Calculated properties

LAK with a full core hole on r²SCAN geometries predicts that an O atom (neighbours Zn at 1.88 Å (which has 3 O), Zn at 1.93 Å (4 O), In at 2.01 Å (4 O); 3.39 Å from the defect) at an O vacancy (charge +2; the missing O was bonded to 2 In and 1 Zn; nearest metals Zn at 2.8 Å, In at 2.9 Å, Zn at 3.2 Å, In at 3.3 Å and Ga at 3.6 Å) in amorphous InGaZnO<sub>4</sub> with a low mass density of 5.53 g cm⁻³ (remark: such values missed their lab check; a learned potential made the glass) has an oxygen K-edge absorption threshold shift ΔE relative to the same atom in the absence of the defect of -0.15 eV and an O K-edge NEXAFS centroid shift referenced to the same atom without the defect of -0.08 eV.
r²SCAN with a full core hole predicts that the O atom (of those within 4 Å) whose 1s level changes most at an O vacancy (charge +2) in a-InGaO (In:Ga = 1:5) (remark: such values missed their lab check; a learned potential made the glass; some sites aren't minima in HSE06; most sites include a lasting rearrangement of the glass) has an O K-edge XANES onset shift vs. the same atom without the defect (max of 38 sites) of 0.90 eV, an O K-edge NEXAFS onset shift scatter (1σ, N = 38 sites) of 0.73 eV, an average defect-induced shift in the absorption onset of the O K edge, same atom with and without the defect, for the 4 absorbing sites bonded to 2 Ga of -1.40 eV, an average defect-induced shift in the absorption onset of the O K edge, same atom with and without the defect, for the 20 absorbing sites bonded to 3 Ga of 0.27 eV, an avg. O K-edge XAS ΔE<sub>onset</sub> (4 sites bonded to 2 In + 2 Ga, ref. same atom without defect) of 0.24 eV and an avg. O K-edge XAS ΔE<sub>onset</sub> (6 sites bonded to 1 In + 2 Ga, ref. same atom without defect) of -0.21 eV.